DFT-LDA gives NaCu3ZrTeSeS2 (Cm, no. 8) (remark: doubtful: the cell and its end members may not have kept one structure) an energy of mixing from NaCu3ZrSe2S2 and NaCu3ZrTe2S2 in the Cmm2 structure of -13.90 meV/atom.